First-principles data

## Mo2 O11 P2 in No. 62
r2SCAN+U results
ion-clamped dielectric constant: 3.20
lowest optical phonon frequency: 11 1/cm
wavenumber of the highest vibrational mode at the Brillouin zone center with TO–LO splitting: 1310 1/cm
wavenumber span over which the real part of the dielectric function ε_1 is negative, within 770 to 1250 cm⁻¹: 12.5 1/cm

## Ca2 Ge1 O4 in No. 63
r2SCAN0 results
ion-clamped dielectric constant: 2.89
min. optical phonon freq. (Γ point): -102 1/cm
wavenumber of the highest vibrational mode at the Brillouin zone center with TO–LO splitting: 876 1/cm

## B2 O5 Pb2 in No. 1
r²SCAN results
ion-clamped dielectric constant: 4.27

## Ba1 O6 Sr1 Ti2 in No. 107
HSE results
ion-clamped dielectric constant: 4.94
min. optical phonon freq. (Γ point): -87 1/cm
wavenumber of the highest vibrational mode at the Brillouin zone center with TO–LO splitting: 826 1/cm
experiment: Ba0.5Sr0.5TiO3 (alloy, Pm-3m): electronic permittivity 5.37 (298 K, square of refractive index, film deposited at 0% OMR, refractive index squared)

## Ca3 O8 Ta2 in No. 88
r²SCAN results
ion-clamped dielectric constant: 3.88
min. optical phonon freq. (Γ point): 77 1/cm
wavenumber of the highest vibrational mode at the Brillouin zone center with TO–LO splitting: 840 1/cm

## Gd2 O12 W3 in No. 60
HSE06, on the structure from r2SCAN+U results
ion-clamped dielectric constant: 2.59

## TiO₂(B) in No. 12
r2SCANh results
ion-clamped dielectric constant: 5.16
min. optical phonon freq. (Γ point): 128 1/cm
wavenumber of the highest vibrational mode at the Brillouin zone center with TO–LO splitting: 1056 1/cm
experiment: TiO2 (rutile, P42/mnm): electronic permittivity 7.33 (low temperature)

## O10 Ra1 W3 in No. 14
r2SCANh results
ion-clamped dielectric constant: 3.81

## Fe4 Mn1 O8 Zn1 in No. 216
HSE06, on the structure from r2SCAN+U results
ion-clamped dielectric constant: 5.04

## Ni9 O10 Zn1 in No. 2
HSE06, on the structure from r2SCAN+U results
ion-clamped dielectric constant: 5.02

## Bi2 Fe1 Ga1 O6 in No. 146
HSE06, on the structure from r2SCAN+U results
ion-clamped dielectric constant: 5.72

## Al3 Er1 N4 O3 Si1 Sr1 in No. 186
r2SCANh results
ion-clamped dielectric constant: 3.88
min. optical phonon freq. (Γ point): -112 1/cm
wavenumber of the highest vibrational mode at the Brillouin zone center with TO–LO splitting: 973 1/cm

## Cr1 O6 Sr3 in No. 36
r²SCAN results
ion-clamped dielectric constant: 4.72
min. optical phonon freq. (Γ point): 33 1/cm
wavenumber of the highest vibrational mode at the Brillouin zone center with TO–LO splitting: 923 1/cm
mean polar phonon frequency: 46 1/cm

## Si(CN2)2 in Pn-3m
HSE results
ion-clamped dielectric constant: 2.43
min. optical phonon freq. (Γ point): -39 1/cm
wavenumber of the highest vibrational mode at the Brillouin zone center with TO–LO splitting: 2485 1/cm

## cubic Sc₂O₃ in No. 206
r2SCAN0 results
ion-clamped dielectric constant: 3.76
min. optical phonon freq. (Γ point): 173 1/cm
wavenumber of the highest vibrational mode at the Brillouin zone center with TO–LO splitting: 748 1/cm
experiment: electronic permittivity 4 (square of refractive index)

## Cu2 S2 Se2 Si1 Zn1 in No. 31
r²SCAN results
ion-clamped dielectric constant: 7.34
min. optical phonon freq. (Γ point): 50 1/cm
wavenumber of the highest vibrational mode at the Brillouin zone center with TO–LO splitting: 487 1/cm
mean polar phonon frequency: 167 1/cm